Simulation summary

When AlSb (F-43m) is measured, the formation enthalpy is -50.4 kJ/mol (298 K). Calculations on rock-salt aluminum antimonide with DFT (r2SCAN) yield an E_form of 0.04 eV per atom. With DFT (PBEsol), we obtain for Al3AsP2 (P3m1) (remark: without LO-TO splitting) a highest optical phonon frequency at Γ of 434 cm-1. Calculations on GeO4Zn3 (R3m) with DFT (LDA) (remark: doubtful: it includes the strain energy of another functional's geometry) yield an E_form of -1.44 eV per atom. Calculations on SiBr4 (P21/c) (+1.5% biaxial strain in the (100) plane, other dimensions held) with DFT (LDA) yield a directionally averaged hole effective mass (harmonic mean) of 2.210 mₑ.